When AgBiAuSe3 (space group P21/m) is calculated with r2SCAN+rVV10, the calculated band gap is 0.00 eV.

We ran r²SCAN on CaIrSb (space group Pnma) and found that its calculated band gap is 0.00 eV.

We ran HSE on KAgCl2 (space group Cmcm) and found that its calculated band gap is 3.61 eV.

We ran HSE on K2Cu(SeO4)2 (space group P-1) and found that its calculated band gap is 4.10 eV.

We ran HSE on Ag3Mn3TiS8 (space group R-3m) and found that its calculated band gap is 0.00 eV.

When CsRhTiS3 (space group P21/m) is calculated with HSE, the calculated band gap is 0.00 eV.

We ran r²SCAN on CaPdAuSn2 (space group P4/nmm) and found that its calculated band gap is 0.00 eV.

When CoIr2Se6 (space group Pnnm) is calculated with HSE, the calculated band gap is 0.00 eV.

When NaNpMo2O8 (space group I-4) is calculated with HSE, the calculated band gap is 1.69 eV.

We ran HSE on CrAu8In2 (space group Immm) and found that its calculated band gap is 0.00 eV.

When RuTe8Cl2 (space group C2/c) is calculated with r2SCAN+rVV10, the calculated band gap is 0.31 eV.

We ran r²SCAN on LaRuCu (space group Imma) and found that its calculated band gap is 0.00 eV.

We ran r²SCAN on CuAl5Se8 (space group C2) and found that its calculated band gap is 1.60 eV.

We ran r2SCAN+rVV10 on KEuAg2Te4 (space group P4mm) and found that its calculated band gap is 0.00 eV.

When β-K3AlF6 is calculated with HSE, the calculated band gap is 8.92 eV.

We ran HSE on Cs2Ni2PuS4 (space group C2/m) and found that its calculated band gap is 0.00 eV.